{"formula": "Na2PdC2", "sg": "P-3m1", "case": "(11-20) surface, 6.7 Å film", "xc": "r²SCAN", "electron affinity [eV]": 3.26}
{"formula": "GaInTe₂", "sg": "R-3m, no. 166", "case": "(11-20) face, 8.5 Å thick film", "xc": "BLYP", "remark": "doubtful: it includes the strain energy of another functional's geometry", "surface energy per unit area [J m⁻²]": -0.20}
{"formula": "ZrTiSi2", "sg": "Pm", "xc": "MACE-MPA-0 (machine-learned potential)", "isotropic shear modulus μ (Hill approximation) [GPa]": 93.28, "VRH-averaged elastic modulus E [GPa]": 230.8, "νH": 0.237}
{"formula": "YTeF", "sg": "R-3m", "xc": "PBEsol", "computed smallest valence-to-conduction band gap at the same k-point [eV]": 0.741}
{"formula": "CaP₄SrZn₄", "sg": "C2/m, no. 12", "case": "(010) face, 6.0 Å thick film", "xc": "HSE06@PBE", "computed bandgap energy [eV]": 1.55}
{"formula": "BaCsI₃", "sg": "Pnma, no. 62", "case": "(010) face, 10.5 Å thick film", "xc": "PBEsol+D3(BJ)", "computed bandgap energy [eV]": 3.58}
{"formula": "NiAl7", "sg": "P-6m2", "case": "(11-20) surface, 5.7 Å film", "xc": "PBE", "remark": "doubtful", "density of electronic states g(E) within roughly 0.2 eV on either side of the Fermi level [states/eV per atom]": 0.446}
{"formula": "Pd₂Se₃Te", "sg": "P2₁, no. 4", "xc": "PBE", "shortest nearest-neighbor distance [angstrom]": 2.431}
{"formula": "GeSi₃Sn₂", "sg": "P3m1, no. 156", "case": "(11-20) face, H-terminated 4.2 Å slab", "xc": "PBE", "surface formation energy with respect to the bulk and H₂ molecules [J m⁻²]": 0.183}
{"formula": "SSe₅Sn₃", "sg": "Cm, no. 8", "case": "free-standing 2D crystal, layer number N = 1", "xc": "r2SCAN+D3(BJ)", "harmonic mean of the directional hole effective masses [mₑ]": 0.404}
{"formula": "AlGaInN₃", "sg": "P3m1, no. 156", "case": "(11-20) face, 4.6 Å thick film", "xc": "PBEsol", "average nearest-neighbor distance [angstrom]": 2.059, "vertical distance between the film's topmost and bottommost nuclei [angstrom]": 3.503, "shortest nearest-neighbor distance [angstrom]": 1.975}
{"formula": "As₂BeGe", "sg": "Cm, no. 8", "xc": "PBE", "V/N [Å^3/atom]": 20.4}
{"formula": "GeMgN₂", "sg": "P3m1, no. 156", "case": "(11-20) face, 4.9 Å thick film", "xc": "r2SCAN+D3(BJ)", "VBM depth below vacuum [eV]": 5.40}
{"formula": "ReS₂Se₂V", "case": "free-standing 2D crystal", "xc": "LDA", "mixing energy relative to isostructural VReS₄ and VReSe₄ sheets [meV/atom]": -6.375}
{"formula": "Cd₂Cl₈MgZn", "case": "free-standing 2D crystal", "xc": "HSE06@PBE", "computed bandgap energy [eV]": 5.44}
{"formula": "AgCl₆Cu₃Na₂", "sg": "P31m, no. 157", "xc": "PET-OMat-S (machine-learned potential)", "formation energy from the elements [eV/atom]": -0.96}